Task: estimate the r²SCAN result for Pd₂PtSb in P4/mmm.
Answer: number of electrons in occupied 4d states per Pd atom 9.3, DOS-weighted average of E − E_F over occupied Pd 4d states -3.21 eV, number of electrons in occupied 5d states per Pt atom 9.1, DOS-weighted average of E − E_F over occupied Pt 5d states -3.48 eV, number of electrons in occupied 5s states per Sb atom 1.6 and DOS-weighted average of E − E_F over occupied Sb 5s states -10.34 eV

Q: What does r²SCAN give for Pb2OsO6 in P21/c?
A: The number of electrons in occupied 6s states per Pb atom is 1.7, the DOS-weighted average of E − E_F over occupied Pb 6s states is -6.16 eV, the number of electrons in occupied 6p states per Pb atom is 0.8, the DOS-weighted average of E − E_F over occupied Pb 6p states is -4.30 eV, the number of electrons in occupied 5d states per Os atom is 4.8 and the DOS-weighted average of E − E_F over occupied Os 5d states is -6.17 eV.

Q: What does r²SCAN give for Ga₇Al₃ in C2/m?
A: The number of electrons in occupied 4s states per Ga atom is 1.2, the DOS-weighted average of E − E_F over occupied Ga 4s states is -5.42 eV, the number of electrons in occupied 4p states per Ga atom is 1.9, the DOS-weighted average of E − E_F over occupied Ga 4p states is -4.53 eV, the number of electrons in occupied 3p states per Al atom is 1.8 and the DOS-weighted average of E − E_F over occupied Al 3p states is -4.86 eV.

Task: estimate the r²SCAN result for alpha-VIr in Cmmm.
Answer: number of electrons in occupied 3d states per V atom 3.9, DOS-weighted average of E − E_F over occupied V 3d states -2.25 eV, number of electrons in occupied 5d states per Ir atom 7.9 and DOS-weighted average of E − E_F over occupied Ir 5d states -3.67 eV

Q: What does r²SCAN give for YCrMnSi2 in I-4m2?
A: The number of electrons in occupied 3p states per Si atom is 3.2 and the DOS-weighted average of E − E_F over occupied Si 3p states is -3.51 eV.

Task: estimate the r2SCAN+rVV10 result for Sr₂YbS₃ in P-3m1.
Answer: number of electrons in occupied 5d states per Yb atom 1.6, number of electrons in occupied 4f states per Yb atom 13.8, DOS-weighted average of E − E_F over occupied Yb 4f states -0.14 eV, number of electrons in occupied 3p states per S atom 5.1 and DOS-weighted average of E − E_F over occupied S 3p states -4.07 eV

Task: estimate the r²SCAN result for Nb₂Se₃ in P2₁/m.
Answer: number of electrons in occupied 4d states per Nb atom 4.2, DOS-weighted average of E − E_F over occupied Nb 4d states -2.79 eV, number of electrons in occupied 4p states per Se atom 4.3 and DOS-weighted average of E − E_F over occupied Se 4p states -3.83 eV

Task: estimate the r²SCAN result for LaPt₄Sn₂ in I4/mcm.
Answer: number of electrons in occupied 5d states per La atom 2.0, DOS-weighted average of E − E_F over occupied La 5d states -3.09 eV, number of electrons in occupied 4f states per La atom 0.2, DOS-weighted average of E − E_F over occupied La 4f states -2.34 eV, number of electrons in occupied 5d states per Pt atom 9.0 and DOS-weighted average of E − E_F over occupied Pt 5d states -3.45 eV

Task: estimate the r2SCAN+U result for NH₄NiGa₂(PO₄)₃·2H₂O in C2/c.
Answer: number of electrons in occupied 2p states per N atom 4.2, centre of gravity of the occupied N 2p states with respect to the top of the valence band -7.23 eV, number of electrons in occupied 1s states per H atom 0.4, centre of gravity of the occupied H 1s states with respect to the top of the valence band -7.21 eV, number of electrons in occupied 3d states per Ni atom 8.2 and centre of gravity of the occupied Ni 3d states with respect to the top of the valence band -2.02 eV

Task: estimate the r²SCAN result for LiIn in Fd-3m.
Answer: number of electrons in occupied 5s states per In atom 1.1, DOS-weighted average of E − E_F over occupied In 5s states -6.75 eV, number of electrons in occupied 5p states per In atom 2.6 and DOS-weighted average of E − E_F over occupied In 5p states -3.40 eV

Task: estimate the r²SCAN result for PtZn₆Ga₁₂ in R-3.
Answer: number of electrons in occupied 4p states per Ga atom 2.3 and DOS-weighted average of E − E_F over occupied Ga 4p states -3.92 eV

Task: estimate the r²SCAN result for BaZn₂V₂O₈ in P-3.
Answer: number of electrons in occupied 2p states per O atom 5.0 and centre of gravity of the occupied O 2p states with respect to the top of the valence band -1.92 eV

Q: What does r2SCAN+rVV10 give for AgHBr in Fmmm?
A: The number of electrons in occupied 4d states per Ag atom is 9.9, the centre of gravity of the occupied Ag 4d states with respect to the top of the valence band is -2.59 eV, the number of electrons in occupied 1s states per H atom is 1.0, the centre of gravity of the occupied H 1s states with respect to the top of the valence band is -4.43 eV, the number of electrons in occupied 4p states per Br atom is 5.5 and the centre of gravity of the occupied Br 4p states with respect to the top of the valence band is -2.27 eV.

Task: estimate the r2SCAN+rVV10 result for K₂Cu₂PaTe₄ in C2/m.
Answer: number of electrons in occupied 3p states per K atom 6.0, centre of gravity of the occupied K 3p states with respect to the top of the valence band -14.87 eV, number of electrons in occupied 3d states per Cu atom 9.8, centre of gravity of the occupied Cu 3d states with respect to the top of the valence band -2.42 eV, number of electrons in occupied 6d states per Pa atom 2.6 and number of electrons in occupied 5f states per Pa atom 1.9

Q: What does r2SCAN+rVV10 give for CsTlAl₂Cl₈ in R-3?
A: The number of electrons in occupied 3p states per Cl atom is 5.5 and the centre of gravity of the occupied Cl 3p states with respect to the top of the valence band is -1.59 eV.

Q: What does r²SCAN give for LaMoFe₁₁ in Imm2?
A: The number of electrons in occupied 5d states per La atom is 2.7, the DOS-weighted average of E − E_F over occupied La 5d states is -2.40 eV, the number of electrons in occupied 4f states per La atom is 0.2, the DOS-weighted average of E − E_F over occupied La 4f states is -1.52 eV, the number of electrons in occupied 4d states per Mo atom is 5.4 and the DOS-weighted average of E − E_F over occupied Mo 4d states is -2.75 eV.

Task: estimate the r²SCAN result for La₂GeSi₃ in Pmm2.
Answer: number of electrons in occupied 4p states per Ge atom 2.7, DOS-weighted average of E − E_F over occupied Ge 4p states -3.54 eV, number of electrons in occupied 3p states per Si atom 2.7 and DOS-weighted average of E − E_F over occupied Si 3p states -3.72 eV

Q: What does r2SCAN+rVV10 give for Cs₂La₁₀Co₂I₁₇ in C2/m?
A: The number of electrons in occupied 5p states per Cs atom is 6.0, the centre of gravity of the occupied Cs 5p states with respect to the top of the valence band is -10.46 eV, the number of electrons in occupied 5d states per La atom is 2.1, the centre of gravity of the occupied La 5d states with respect to the top of the valence band is -2.73 eV, the number of electrons in occupied 4f states per La atom is 0.2 and the centre of gravity of the occupied La 4f states with respect to the top of the valence band is -2.39 eV.

Q: What does r²SCAN give for Ca₂Ni₃RhGa₄ in P-4m2?
A: The number of electrons in occupied 3d states per Ni atom is 8.9, the DOS-weighted average of E − E_F over occupied Ni 3d states is -1.85 eV, the number of electrons in occupied 4d states per Rh atom is 8.5, the DOS-weighted average of E − E_F over occupied Rh 4d states is -2.57 eV, the number of electrons in occupied 4s states per Ga atom is 1.3 and the DOS-weighted average of E − E_F over occupied Ga 4s states is -6.65 eV.

Q: What does r²SCAN give for Pt₃Si₄ in C2/m?
A: The number of electrons in occupied 5d states per Pt atom is 8.9, the DOS-weighted average of E − E_F over occupied Pt 5d states is -4.93 eV, the number of electrons in occupied 3p states per Si atom is 2.7 and the DOS-weighted average of E − E_F over occupied Si 3p states is -4.71 eV.

Q: What does r²SCAN give for EuIr₄In₂Ge₄ in I-42m?
A: The number of electrons in occupied 4p states per Ge atom is 2.7 and the centre of gravity of the occupied Ge 4p states with respect to the top of the valence band is -3.90 eV.

Q: What does r²SCAN give for Ca4Au5Ge3 in Cm?
A: The number of electrons in occupied 5d states per Au atom is 9.7, the DOS-weighted average of E − E_F over occupied Au 5d states is -4.86 eV, the number of electrons in occupied 4s states per Ge atom is 1.6, the DOS-weighted average of E − E_F over occupied Ge 4s states is -8.65 eV, the number of electrons in occupied 4p states per Ge atom is 3.5 and the DOS-weighted average of E − E_F over occupied Ge 4p states is -2.96 eV.

Task: estimate the r²SCAN result for Sc₂Zn₃Ga₄ in Cmce.
Answer: number of electrons in occupied 4p states per Ga atom 2.8 and DOS-weighted average of E − E_F over occupied Ga 4p states -3.49 eV

Q: What does r²SCAN give for CsAgAlF₆ in Pnma?
A: The number of electrons in occupied 5p states per Cs atom is 5.9, the centre of gravity of the occupied Cs 5p states with respect to the top of the valence band is -5.34 eV, the number of electrons in occupied 4d states per Ag atom is 9.3, the centre of gravity of the occupied Ag 4d states with respect to the top of the valence band is -2.23 eV, the number of electrons in occupied 3p states per Al atom is 0.5 and the centre of gravity of the occupied Al 3p states with respect to the top of the valence band is -4.43 eV.